Computed values

crystal  symmetry  system  theory  remark  surface energy [J/m2]
cubic ZnCa(110) slab  Pm-3m  t_film = 5.1 Å  GGA-PBEsol  -  0.70
CaIrB  C2/m  (110) surface, 10.9 Å film  r²SCAN  -  1.21
MnRhCoGa  F-43m  (110) surface, 4.1 Å film  GGA-PBEsol  -  2.19
Au4InSnSb2  I4/mmm  (100) surface, 14.1 Å film  MS-B86bl  doubtful: it includes the strain energy of another functional's geometry  0.39
Sc5Ag4In  P4/mmm  (110) surface, 9.6 Å film  HSE  doubtful: it includes the strain energy of another functional's geometry  1.22
tetragonal Al2AgV(110) slab  P4/mmm  t_film = 3.9 Å  PET-OMat-S (machine-learned potential)  -  1.34
monoclinic Ta2ZrC3(010) slab  C2/c  t_film = 4.8 Å  r²SCAN  -  3.37
CrB-type VB  Cmcm  (100) surface, 6.0 Å film  PET-OMAD-S (machine-learned potential)  -  4.33
monoclinic Sn2SrCs2Se4(010) slab  C2/m  t_film = 4.2 Å  PBEsol+D3  doubtful: it includes the strain energy of another functional's geometry  0.36
tetragonal GaPtZr4(101) slab  P4/mcc  t_film = 4.2 Å  GGA-PBEsol  -  1.87
α-vanadia(100) slab  -  t_film = 8.8 Å  r2SCAN+D3(BJ)  -  0.91
orthorhombic BiSc3Te2(001) slab  Immm  t_film = 12.4 Å  r²SCAN  -  0.71
tetragonal Ni6GeTe2(100) slab  I4mm  t_film = 5.5 Å  HSEsol  doubtful: it includes the strain energy of another functional's geometry  1.36
LaSc2Al3  P4/mmm  (110) surface, 4.9 Å film  r2SCAN+SOC  -  1.10
orthorhombic Cu7Ag2(110) slab  Immm  t_film = 6.3 Å  EAM (force field)  -  1.12
hexagonal Zr6SiSb2(10-10) slab  P-62m  t_film = 13.0 Å  PET-MAD-S 1.6 (machine-learned potential)  -  1.51